Relaxed structures from a DFT study of the reaction W(CO)6 → W(CO)5* + CO* (dissociative adsorption) on bare Ag(111)

They can include metastable forms and reference structures, such as a clean host or a free molecule. Learned potentials proposed many of the starting structures, and made any amorphous part.

A slab (Ag64C6O6W), relaxed in r2SCAN+rVV10 with the first 32 atoms held:
77
Lattice="11.5303 0 0 -5.7651 9.9855 0 0 0 27.5" pbc="T T F"
Ag 0 1.664 6
Ag 2.883 1.664 6
Ag 5.765 1.664 6
Ag 8.648 1.664 6
Ag -1.441 4.161 6
Ag 1.441 4.161 6
Ag 4.324 4.161 6
Ag 7.206 4.161 6
Ag -2.883 6.657 6
Ag 0 6.657 6
Ag 2.883 6.657 6
Ag 5.765 6.657 6
Ag -4.324 9.153 6
Ag -1.441 9.153 6
Ag 1.441 9.153 6
Ag 4.324 9.153 6
Ag 1.441 0.832 8.354
Ag 4.324 0.832 8.354
Ag 7.206 0.832 8.354
Ag 10.089 0.832 8.354
Ag 0 3.329 8.354
Ag 2.883 3.329 8.354
Ag 5.765 3.329 8.354
Ag 8.648 3.329 8.354
Ag -1.441 5.825 8.354
Ag 1.441 5.825 8.354
Ag 4.324 5.825 8.354
Ag 7.206 5.825 8.354
Ag -2.883 8.321 8.354
Ag 0 8.321 8.354
Ag 2.883 8.321 8.354
Ag 5.765 8.321 8.354
Ag 2.875 0.005 10.698
Ag 5.757 0.004 10.694
Ag 8.639 0.004 10.694
Ag 11.523 0.005 10.696
Ag 1.433 2.5 10.696
Ag 4.317 2.5 10.694
Ag 7.199 2.5 10.698
Ag 10.08 2.501 10.696
Ag -0.007 4.997 10.696
Ag 2.874 4.997 10.696
Ag 5.757 4.996 10.695
Ag 8.64 4.996 10.696
Ag -1.449 7.494 10.694
Ag 1.433 7.494 10.698
Ag 4.315 7.494 10.695
Ag 7.199 7.494 10.695
Ag -0.01 1.671 13.043
Ag 2.874 1.672 13.042
Ag 5.754 1.668 13.043
Ag 8.64 1.667 13.042
Ag -1.449 4.166 13.043
Ag 1.431 4.164 13.043
Ag 4.314 4.164 13.039
Ag 7.197 4.165 13.037
Ag -2.89 6.662 13.039
Ag -0.012 6.662 13.043
Ag 2.873 6.662 13.039
Ag 5.756 6.662 13.038
Ag -4.333 9.158 13.037
Ag -1.449 9.158 13.043
Ag 1.431 9.16 13.043
Ag 4.313 9.159 13.039
O 7.137 4.331 16.087
O 3.076 6.628 16.093
O -4.431 9.005 16.081
C 6.639 5.183 16.665
C 4.065 6.64 16.67
C 6.615 8.145 16.66
W 5.777 6.659 17.793
C 4.962 5.214 18.996
C 7.45 6.677 18.977
C 4.936 8.099 18.984
O -3.151 6.687 19.64
O 4.51 4.412 19.672
O 4.47 8.899 19.653

A slab (Ag64C6O6W), relaxed in r2SCAN+rVV10 with the first 32 atoms held:
77
Lattice="11.5303 0 0 -5.7651 9.9855 0 0 0 27.5" pbc="T T F"
Ag 0 1.664 6
Ag 2.883 1.664 6
Ag 5.765 1.664 6
Ag 8.648 1.664 6
Ag -1.441 4.161 6
Ag 1.441 4.161 6
Ag 4.324 4.161 6
Ag 7.206 4.161 6
Ag -2.883 6.657 6
Ag 0 6.657 6
Ag 2.883 6.657 6
Ag 5.765 6.657 6
Ag -4.324 9.153 6
Ag -1.441 9.153 6
Ag 1.441 9.153 6
Ag 4.324 9.153 6
Ag 1.441 0.832 8.354
Ag 4.324 0.832 8.354
Ag 7.206 0.832 8.354
Ag 10.089 0.832 8.354
Ag 0 3.329 8.354
Ag 2.883 3.329 8.354
Ag 5.765 3.329 8.354
Ag 8.648 3.329 8.354
Ag -1.441 5.825 8.354
Ag 1.441 5.825 8.354
Ag 4.324 5.825 8.354
Ag 7.206 5.825 8.354
Ag -2.883 8.321 8.354
Ag 0 8.321 8.354
Ag 2.883 8.321 8.354
Ag 5.765 8.321 8.354
Ag 2.874 0.004 10.693
Ag 5.756 0.005 10.698
Ag 8.639 0.006 10.695
Ag 11.522 0.004 10.695
Ag 1.433 2.5 10.697
Ag 4.316 2.501 10.695
Ag 7.199 2.501 10.697
Ag 10.08 2.501 10.697
Ag -0.009 4.996 10.695
Ag 2.875 4.996 10.696
Ag 5.758 4.997 10.694
Ag 8.639 4.997 10.696
Ag -1.45 7.494 10.695
Ag 1.432 7.494 10.695
Ag 4.316 7.494 10.696
Ag 7.198 7.493 10.697
Ag -0.012 1.668 13.042
Ag 2.875 1.668 13.039
Ag 5.755 1.671 13.044
Ag 8.637 1.67 13.047
Ag -1.453 4.166 13.045
Ag 1.429 4.166 13.037
Ag 4.317 4.167 13.039
Ag 7.197 4.166 13.047
Ag -2.892 6.662 13.045
Ag -0.012 6.66 13.038
Ag 2.869 6.663 13.041
Ag 5.755 6.659 13.038
Ag -4.333 9.16 13.039
Ag -1.454 9.158 13.04
Ag 1.434 9.16 13.039
Ag 4.311 9.162 13.039
O 1.95 4.14 16.053
O 5.053 7.668 16.092
O 0.506 8.553 16.138
C 2.166 5.094 16.648
C 4.129 7.325 16.673
C 1.242 7.891 16.711
W 2.53 6.738 17.81
C 3.81 5.604 18.94
C 0.97 6.175 19.015
C 2.867 8.341 19.043
O 4.525 4.974 19.568
O 0.107 5.862 19.694
O 3.053 9.227 19.739

A slab (Ag64C6O6W), relaxed in r2SCAN+rVV10 with the first 32 atoms held:
77
Lattice="11.5303 0 0 -5.7651 9.9855 0 0 0 27.5" pbc="T T F"
Ag 0 1.664 6
Ag 2.883 1.664 6
Ag 5.765 1.664 6
Ag 8.648 1.664 6
Ag -1.441 4.161 6
Ag 1.441 4.161 6
Ag 4.324 4.161 6
Ag 7.206 4.161 6
Ag -2.883 6.657 6
Ag 0 6.657 6
Ag 2.883 6.657 6
Ag 5.765 6.657 6
Ag -4.324 9.153 6
Ag -1.441 9.153 6
Ag 1.441 9.153 6
Ag 4.324 9.153 6
Ag 1.441 0.832 8.354
Ag 4.324 0.832 8.354
Ag 7.206 0.832 8.354
Ag 10.089 0.832 8.354
Ag 0 3.329 8.354
Ag 2.883 3.329 8.354
Ag 5.765 3.329 8.354
Ag 8.648 3.329 8.354
Ag -1.441 5.825 8.354
Ag 1.441 5.825 8.354
Ag 4.324 5.825 8.354
Ag 7.206 5.825 8.354
Ag -2.883 8.321 8.354
Ag 0 8.321 8.354
Ag 2.883 8.321 8.354
Ag 5.765 8.321 8.354
Ag 2.875 0.004 10.695
Ag 5.757 0.004 10.698
Ag 8.639 0.005 10.696
Ag 11.523 0.004 10.694
Ag 1.433 2.5 10.698
Ag 4.316 2.499 10.694
Ag 7.199 2.5 10.695
Ag 10.081 2.501 10.696
Ag -0.009 4.996 10.696
Ag 2.875 4.996 10.695
Ag 5.758 4.997 10.696
Ag 8.639 4.997 10.696
Ag -1.449 7.494 10.694
Ag 1.433 7.494 10.695
Ag 4.316 7.494 10.695
Ag 7.199 7.493 10.698
Ag -0.011 1.666 13.041
Ag 2.875 1.667 13.042
Ag 5.755 1.671 13.043
Ag 8.639 1.67 13.043
Ag -1.453 4.165 13.043
Ag 1.431 4.165 13.036
Ag 4.314 4.163 13.038
Ag 7.198 4.163 13.042
Ag -2.889 6.662 13.042
Ag -0.011 6.662 13.04
Ag 2.873 6.66 13.04
Ag 5.756 6.663 13.037
Ag -4.333 9.16 13.043
Ag -1.452 9.157 13.043
Ag 1.431 9.158 13.039
Ag 4.315 9.158 13.04
O 1.512 4.237 16.069
O 5.616 6.477 16.069
O 1.631 8.907 16.102
C 4.629 6.493 16.649
C 2.03 5.075 16.651
C 2.104 8.034 16.672
W 2.927 6.525 17.785
C 3.731 5.053 18.963
C 1.266 6.558 18.986
C 3.813 7.938 18.976
O 4.18 4.237 19.623
O 4.31 8.723 19.64
O 0.345 6.574 19.66

A slab (Ag64C6O6W), relaxed in r2SCAN+rVV10 with the first 32 atoms held:
77
Lattice="11.5303 0 0 -5.7651 9.9855 0 0 0 27.5" pbc="T T F"
Ag 0 1.664 6
Ag 2.883 1.664 6
Ag 5.765 1.664 6
Ag 8.648 1.664 6
Ag -1.441 4.161 6
Ag 1.441 4.161 6
Ag 4.324 4.161 6
Ag 7.206 4.161 6
Ag -2.883 6.657 6
Ag 0 6.657 6
Ag 2.883 6.657 6
Ag 5.765 6.657 6
Ag -4.324 9.153 6
Ag -1.441 9.153 6
Ag 1.441 9.153 6
Ag 4.324 9.153 6
Ag 1.441 0.832 8.354
Ag 4.324 0.832 8.354
Ag 7.206 0.832 8.354
Ag 10.089 0.832 8.354
Ag 0 3.328 8.354
Ag 2.883 3.328 8.354
Ag 5.765 3.328 8.354
Ag 8.648 3.328 8.354
Ag -1.441 5.825 8.354
Ag 1.441 5.825 8.354
Ag 4.324 5.825 8.354
Ag 7.206 5.825 8.354
Ag -2.883 8.321 8.354
Ag 0 8.321 8.354
Ag 2.883 8.321 8.354
Ag 5.765 8.321 8.354
Ag 2.874 0.005 10.698
Ag 5.757 0.005 10.696
Ag 8.64 0.004 10.694
Ag 11.522 0.005 10.694
Ag 1.433 2.5 10.694
Ag 4.316 2.5 10.696
Ag 7.199 2.501 10.696
Ag 10.081 2.5 10.698
Ag -0.008 4.997 10.695
Ag 2.876 4.997 10.696
Ag 5.757 4.997 10.696
Ag 8.639 4.997 10.696
Ag -1.45 7.494 10.695
Ag 1.434 7.494 10.695
Ag 4.316 7.494 10.698
Ag 7.198 7.494 10.694
Ag -0.008 1.668 13.043
Ag 2.872 1.672 13.043
Ag 5.756 1.671 13.043
Ag 8.636 1.668 13.043
Ag -1.451 4.166 13.038
Ag 1.433 4.165 13.039
Ag 4.315 4.165 13.043
Ag 7.195 4.166 13.043
Ag -2.893 6.663 13.039
Ag -0.01 6.663 13.041
Ag 2.873 6.662 13.037
Ag 5.758 6.662 13.043
Ag -4.336 9.158 13.043
Ag -1.451 9.159 13.038
Ag 1.432 9.16 13.04
Ag 4.315 9.161 13.042
O -1.305 4.325 16.079
O 2.709 6.724 16.08
O -1.373 8.999 16.084
C -0.823 5.188 16.656
C 1.72 6.709 16.656
C -0.866 8.149 16.659
W 0.011 6.68 17.784
C 0.869 5.246 18.971
C -1.655 6.652 18.977
C 0.822 8.134 18.979
O 1.347 4.45 19.636
O -2.581 6.634 19.646
O 1.274 8.942 19.647

A slab (Ag64C6O6W), relaxed in r2SCAN+rVV10 with the first 32 atoms held:
77
Lattice="11.5303 0 0 -5.7651 9.9855 0 0 0 27.5" pbc="T T F"
Ag 0 1.664 6
Ag 2.883 1.664 6
Ag 5.765 1.664 6
Ag 8.648 1.664 6
Ag -1.441 4.161 6
Ag 1.441 4.161 6
Ag 4.324 4.161 6
Ag 7.206 4.161 6
Ag -2.883 6.657 6
Ag 0 6.657 6
Ag 2.883 6.657 6
Ag 5.765 6.657 6
Ag -4.324 9.153 6
Ag -1.441 9.153 6
Ag 1.441 9.153 6
Ag 4.324 9.153 6
Ag 1.441 0.832 8.354
Ag 4.324 0.832 8.354
Ag 7.206 0.832 8.354
Ag 10.089 0.832 8.354
Ag 0 3.329 8.354
Ag 2.883 3.329 8.354
Ag 5.765 3.329 8.354
Ag 8.648 3.329 8.354
Ag -1.441 5.825 8.354
Ag 1.441 5.825 8.354
Ag 4.324 5.825 8.354
Ag 7.206 5.825 8.354
Ag -2.883 8.321 8.354
Ag 0 8.321 8.354
Ag 2.883 8.321 8.354
Ag 5.765 8.321 8.354
Ag 5.757 0.009 10.679
Ag 1.432 2.494 10.687
Ag 4.319 2.499 10.683
Ag 7.195 2.5 10.683
Ag 10.081 2.497 10.685
Ag -0.009 5.013 10.715
Ag 2.878 4.996 10.689
Ag 5.757 5.019 10.718
Ag 8.637 4.998 10.689
Ag -1.439 7.489 10.72
Ag 1.423 7.491 10.711
Ag 4.323 7.5 10.692
Ag 7.192 7.5 10.694
Ag -2.911 9.979 10.705
Ag 2.896 9.982 10.708
Ag 5.758 9.983 10.702
Ag -0.019 1.68 13.015
Ag 2.882 1.675 13.026
Ag 5.755 1.677 13.04
Ag 8.63 1.682 13.029
Ag -1.465 4.149 13.031
Ag 1.443 4.145 13.024
Ag 4.312 4.148 13.027
Ag 7.197 4.154 13.031
Ag -2.906 6.647 13.004
Ag 2.883 6.651 12.994
Ag -1.449 9.187 13.015
Ag 1.423 9.187 13.008
Ag -0.01 6.663 13.105
Ag 5.758 6.665 13.094
Ag -4.322 9.167 13.101
Ag 4.317 9.162 13.094
C 0.198 6.721 15.253
W 5.761 8.341 15.602
C 5.145 6.395 15.734
C 3.803 8.92 15.722
C 0.601 0.296 15.811
C -3.838 7.725 15.822
O 4.79 5.327 15.985
O 2.714 9.21 15.973
O 0.933 1.367 16.072
O -2.772 7.373 16.085
O 0.446 6.773 16.354
C 5.695 8.321 17.572
O 5.652 8.307 18.719

A slab (Ag64C6O6W), relaxed in r2SCAN+rVV10 with the first 32 atoms held:
77
Lattice="11.5303 0 0 -5.7651 9.9855 0 0 0 27.5" pbc="T T F"
Ag 0 1.664 6
Ag 2.883 1.664 6
Ag 5.765 1.664 6
Ag 8.648 1.664 6
Ag -1.441 4.161 6
Ag 1.441 4.161 6
Ag 4.324 4.161 6
Ag 7.206 4.161 6
Ag -2.883 6.657 6
Ag 0 6.657 6
Ag 2.883 6.657 6
Ag 5.765 6.657 6
Ag -4.324 9.153 6
Ag -1.441 9.153 6
Ag 1.441 9.153 6
Ag 4.324 9.153 6
Ag 1.441 0.832 8.354
Ag 4.324 0.832 8.354
Ag 7.206 0.832 8.354
Ag 10.089 0.832 8.354
Ag 0 3.329 8.354
Ag 2.883 3.329 8.354
Ag 5.765 3.329 8.354
Ag 8.648 3.329 8.354
Ag -1.441 5.825 8.354
Ag 1.441 5.825 8.354
Ag 4.324 5.825 8.354
Ag 7.206 5.825 8.354
Ag -2.883 8.321 8.354
Ag 0 8.321 8.354
Ag 2.883 8.321 8.354
Ag 5.765 8.321 8.354
Ag -0.006 0.01 10.689
Ag 2.874 0.002 10.675
Ag 5.757 0.005 10.693
Ag 8.642 0.003 10.678
Ag -1.45 2.514 10.706
Ag 1.436 2.517 10.707
Ag 4.318 2.496 10.685
Ag 7.196 2.498 10.683
Ag -2.88 4.991 10.702
Ag -0.009 4.998 10.712
Ag 2.863 4.99 10.703
Ag 5.758 5.015 10.705
Ag -1.436 7.491 10.696
Ag 1.42 7.492 10.695
Ag 4.327 7.486 10.709
Ag 7.189 7.484 10.72
Ag -0.001 1.656 13.027
Ag 2.88 1.662 13.027
Ag 5.756 1.667 13.045
Ag 8.628 1.666 13.022
Ag 4.316 4.14 13.005
Ag 7.203 4.141 13.011
Ag -2.88 6.675 13.014
Ag 2.866 6.672 13.002
Ag -4.322 9.179 13.03
Ag -1.451 9.172 13.024
Ag 1.434 9.178 13.02
Ag 4.305 9.181 13.02
Ag -1.455 4.163 13.105
Ag 1.42 4.167 13.101
Ag -0.012 6.667 13.09
Ag 5.754 6.661 13.104
C 5.536 6.569 15.251
W -0.051 5.033 15.62
C 1.886 4.382 15.74
C -0.741 3.119 15.812
C -1.954 5.728 15.835
C 0.637 6.953 15.753
O 2.965 4.058 15.994
O 1.027 8.01 15.997
O -1.124 2.063 16.062
O -3.004 6.128 16.092
O 5.276 6.478 16.347
C 0.014 5.04 17.589
O 0.056 5.047 18.737

A slab (Ag64C6O6W), relaxed in r2SCAN+rVV10 with the first 32 atoms held:
77
Lattice="11.5303 0 0 -5.7651 9.9855 0 0 0 27.5" pbc="T T F"
Ag 0 1.664 6
Ag 2.883 1.664 6
Ag 5.765 1.664 6
Ag 8.648 1.664 6
Ag -1.441 4.161 6
Ag 1.441 4.161 6
Ag 4.324 4.161 6
Ag 7.206 4.161 6
Ag -2.883 6.657 6
Ag 0 6.657 6
Ag 2.883 6.657 6
Ag 5.765 6.657 6
Ag -4.324 9.153 6
Ag -1.441 9.153 6
Ag 1.441 9.153 6
Ag 4.324 9.153 6
Ag 1.441 0.832 8.354
Ag 4.324 0.832 8.354
Ag 7.206 0.832 8.354
Ag 10.089 0.832 8.354
Ag 0 3.329 8.354
Ag 2.883 3.329 8.354
Ag 5.765 3.329 8.354
Ag 8.648 3.329 8.354
Ag -1.441 5.825 8.354
Ag 1.441 5.825 8.354
Ag 4.324 5.825 8.354
Ag 7.206 5.825 8.354
Ag -2.883 8.321 8.354
Ag 0 8.321 8.354
Ag 2.883 8.321 8.354
Ag 5.765 8.321 8.354
Ag 2.882 0.008 10.677
Ag 5.756 0.007 10.684
Ag 8.642 -0.001 10.694
Ag 1.435 2.511 10.708
Ag 4.318 2.53 10.724
Ag 7.195 2.503 10.69
Ag 10.081 2.501 10.686
Ag 0.003 4.994 10.711
Ag 2.862 4.991 10.748
Ag 5.748 5.001 10.694
Ag 8.632 5.005 10.683
Ag -1.444 7.501 10.675
Ag 1.454 7.484 10.717
Ag 4.315 7.482 10.694
Ag 7.19 7.488 10.699
Ag 5.758 9.976 10.686
Ag -0.035 1.629 13.009
Ag 2.886 1.653 13.019
Ag 5.764 1.666 13.034
Ag 8.63 1.664 13.045
Ag -1.494 4.163 13.013
Ag 7.198 4.155 13.016
Ag -2.867 6.675 13.017
Ag -0.024 6.682 13.017
Ag -4.309 9.172 13.02
Ag -1.444 9.166 13.038
Ag 1.424 9.176 13.031
Ag 4.306 9.153 13.026
Ag 1.391 4.143 13.087
Ag 4.335 4.196 13.117
Ag 2.885 6.678 13.103
Ag 5.8 6.686 13.061
C 0.938 3.811 15.211
W 4.463 6.022 15.598
C 4.08 4.018 15.745
C 2.487 6.527 15.738
C 6.455 5.617 15.805
C 4.922 8 15.826
O 3.884 2.916 16.032
O 1.406 6.829 16.008
O 7.557 5.414 16.067
O 5.192 9.084 16.102
O 0.523 3.517 16.221
C 4.401 5.973 17.567
O 4.358 5.939 18.714

A slab (Ag64C6O6W), relaxed in r2SCAN+rVV10 with the first 32 atoms held:
77
Lattice="11.5303 0 0 -5.7651 9.9855 0 0 0 27.5" pbc="T T F"
Ag 0 1.664 6
Ag 2.883 1.664 6
Ag 5.765 1.664 6
Ag 8.648 1.664 6
Ag -1.441 4.161 6
Ag 1.441 4.161 6
Ag 4.324 4.161 6
Ag 7.206 4.161 6
Ag -2.883 6.657 6
Ag 0 6.657 6
Ag 2.883 6.657 6
Ag 5.765 6.657 6
Ag -4.324 9.153 6
Ag -1.441 9.153 6
Ag 1.441 9.153 6
Ag 4.324 9.153 6
Ag 1.441 0.832 8.354
Ag 4.324 0.832 8.354
Ag 7.206 0.832 8.354
Ag 10.089 0.832 8.354
Ag 0 3.328 8.354
Ag 2.883 3.328 8.354
Ag 5.765 3.328 8.354
Ag 8.648 3.328 8.354
Ag -1.441 5.825 8.354
Ag 1.441 5.825 8.354
Ag 4.324 5.825 8.354
Ag 7.206 5.825 8.354
Ag -2.883 8.321 8.354
Ag 0 8.321 8.354
Ag 2.883 8.321 8.354
Ag 5.765 8.321 8.354
Ag -0.002 0.008 10.687
Ag 2.874 0.027 10.706
Ag -1.444 2.503 10.687
Ag 1.44 2.504 10.701
Ag 4.308 2.503 10.695
Ag 7.197 2.503 10.687
Ag 0.01 4.984 10.707
Ag 2.873 4.988 10.694
Ag 5.738 4.986 10.72
Ag 8.639 5.001 10.683
Ag -1.453 7.491 10.679
Ag 1.432 7.505 10.716
Ag 4.318 7.491 10.688
Ag 7.201 7.491 10.684
Ag 0.001 9.983 10.719
Ag 2.863 9.983 10.714
Ag -0.02 1.667 13.014
Ag 5.763 1.692 13.003
Ag 8.647 1.692 13.028
Ag -1.462 4.17 13.031
Ag 7.21 4.171 13.029
Ag -2.898 6.659 13.041
Ag -0.037 6.657 13.01
Ag 2.895 6.659 13
Ag 5.769 6.672 13.029
Ag -4.333 9.148 13.031
Ag -1.472 9.141 13.012
Ag 4.34 9.156 13.026
Ag 2.868 1.657 13.097
Ag 1.422 4.166 13.091
Ag 4.305 4.16 13.099
Ag 1.432 9.16 13.103
C 1.553 9.145 15.258
W 2.828 3.314 15.607
C 4.501 4.486 15.743
C 1.673 4.992 15.741
C 3.995 1.649 15.785
C 1.164 2.154 15.839
O 4.648 0.732 16.035
O 5.413 5.137 16.015
O 1.046 5.931 15.977
O 0.246 1.515 16.11
O 1.719 9.136 16.375
C 2.86 3.367 17.576
O 2.88 3.4 18.724
